First-principles data

With DFT-PBEsol, we obtain for F at the O position (site 5 of 8) in SrUSe<sub>2</sub>O<sub>8</sub> (P-1) (1 of 16 replaced) a total magnetic moment per cell of 1 μB.

Calculations on a neutral As vacancy (8-fold site) in CsMg4As3 (P4/mmm) (32-atom cell) with LAK (remark: doubtful) yield a total magnetic moment per cell of 1 μB.

Calculations on Sc substituting for Nb in TaNb2C2 (R-3m) (1 in 14) with r2SCAN+SOC (remark: doubtful: it includes the strain energy of another functional's geometry) yield a substitutional energy of -0.31 eV.

Calculations on Rb<sub>2</sub>ThPbS<sub>4</sub> (P2/m) with r2SCAN+rVV10 yield a calculated widest band gap in the vicinity of the Fermi level of 2.214 eV and a calculated HOMO-LUMO gap of 2.214 eV.